Simulation summary

Formula  System  Method  Remark  Ru-Ru bond length (min) [Å]  Maximum Ru–Ru bond length [Å]  min. Ru-C bond length (C in adsorbate) [Å]  Longest Ru–C bond length to the adsorbate [Å]
clean Ru(0001) surface  surface Ru atom (bonded to 9 Ru, and to 2 C of the adsorbate; level with the adsorbate-free surface's top heavy atom; one of 2 alike) beside intact adsorbed Ru(EtCp)2, coverage 0.99 per nm²  r2SCAN+rVV10  at best metastable, as a reacted form is lower  2.57  2.74  2.36  2.53